Computed values

Calculations on TaO<sub>2</sub>Cl (tantalum dioxide chloride) (#62) with r2SCAN+rVV10 yield a density of 5.73 g cm⁻³, an energy relative to the most stable decomposition products of 21 meV atom⁻¹ and a crystal binding energy relative to isolated atoms of 6.51 eV/atom.

With r2SCAN+rVV10, we obtain for RbSbO<sub>2</sub> (#15) a shear modulus of 17 GPa and a Young's modulus E of 43 GPa.

With DFT-HSE06, we obtain for ZnInGaS<sub>4</sub> (#186) a calculated band-gap energy of 0.77 eV.

Calculations on MnPuF6 (Cmcm) with r2SCAN+U yield a volume of 20.7 Å³/atom.

Calculations on Na<sub>2</sub>BaFeV<sub>2</sub>O<sub>8</sub> (#164) with r2SCAN+U (remark: the magnetic order is undecided) yield a highest magnetic moment on any atom of 3.45 μB, a saturation magnetization of 0.24 T and an energy of the lowest non-ferromagnetic order relative to the ferromagnetic state of 0.0 meV per magnetic atom.

With DFT-r2SCAN, we obtain for Na2CdS2 (P-1) a volume of 23.2 Å³/atom.

Calculations on CsPd2F5 (Imma) with r2SCAN+rVV10 yield a density of 5.49 g cm⁻³ and a crystal binding energy relative to isolated atoms of 3.66 eV/atom.

With DFT-r2SCAN, we obtain for Cu<sub>2</sub>(AsO<sub>4</sub>)F (#15) a magnetic moment of 0.00 μB/atom.

With DFT-r2SCAN, we obtain for Ti<sub>3</sub>MnOs<sub>3</sub>Ir (#166) an enthalpy of formation of -0.68 eV/atom.

With r2SCAN+D4, we obtain for HgIBr (Cm) a density of 6.03 g cm⁻³ and an energy relative to the most stable decomposition products of 10 meV atom⁻¹.

Calculations on LiScPtZn (#216) with DFT-r2SCAN yield a N(E<sub>F</sub>) divided by the mean N(E) on the fuller side of 2.28 and an average density of states on the fuller side of 0.39 per eV per atom.

With DFT-PBE, we obtain for UIrSn (#189) a magnetic moment of 0.71 μB/atom.

Calculations on Cs<sub>3</sub>SbS<sub>4</sub> (cesium thioantimonate(V)) (#36) with DFT-r2SCAN yield a density of 3.55 g cm⁻³, an energy relative to the most stable decomposition products of 29 meV atom⁻¹ and a crystal binding energy relative to isolated atoms of 3.14 eV/atom.

With DFT-PBE, we obtain for Mn<sub>2</sub>Fe<sub>7</sub>Pt<sub>3</sub>Si<sub>8</sub> (#123) an enthalpy of formation of -0.45 eV/atom.

Calculations on KFeSe<sub>2</sub> (#15) with r2SCAN+rVV10 yield a highest magnetic moment on any atom of 3.31 μB and a saturation magnetization of 0.00 T. In the lab, KFeSe2 (C2/c) shows an ordered moment of 3 μB (for Fe, moment perpendicular to chain).

With DFT-r2SCAN, we obtain for Ti4BeSi3 (I4/mcm) a volume of 14.2 Å³/atom.